First-principles data

With r2SCAN+rVV10//rev-vdW-DF2, we obtain for SiI₂(CH₃)₂/Mo(110) (remark: the same calculation in rev-vdW-DF2 missed its lab check on binding energies; some starts fell apart, so it may be short-lived) an adsorption Gibbs free energy ΔG_ads(T, p) at T = 200 °C and p = 10 Pa, harmonic approximation of -0.34 eV, an adsorption Gibbs free energy ΔG_ads(T, p) at T = 300 °C and p = 10 Pa, harmonic approximation of -0.09 eV and an adsorption Gibbs free energy ΔG_ads(T, p) at T = 400 °C and p = 10 Pa, harmonic approximation of 0.16 eV.